Pb2SnZr3O9 (P-3m1) by GGA-PBE => hole effective mass (harmonic mean over directions) 0.503 m_0
MgGeO2 (P4/nmm) by r2SCAN meta-GGA => hole effective mass (harmonic mean over directions) 1.097 m_0
Ca2BiTaO6 (I4/m) by GGA-PBEsol => hole effective mass (harmonic mean over directions) 0.478 m_0
ordered ZnSe0.25Te0.75 (P3m1) by SCAN (remark: doubtful: the cell isn't fully relaxed) => hole effective mass (harmonic mean over directions) 0.256 m_0